Simulation summary

When the initial uptake of Mo(CO)6 after the inhibitor C6H6 (100 Pa; a full layer wherever it stays) on clean molybdenum (110) versus OH-terminated amorphous SiO2 (4.1 OH/nm²) (p_precursor = 10 Pa) is calculated with transition-state theory on r²SCAN+rVV10 (no better than guessing on published processes) (remark: this method missed its lab check on sticking probabilities; first steps on ideal surfaces, not a film's selectivity; one patch of a glass that a learned potential made; the slab has a lower form; this approach missed its lab check on selectivity; uptake on Mo(110) is rough), the log10 of the uptake rate on Mo(110) over that on SiO2 (150 °C) is 0.8, the log10 of the uptake rate on Mo(110) over that on SiO2 (250 °C) is 0.4 and the log10 of the uptake rate on Mo(110) over that on SiO2 (350 °C) is 0.1.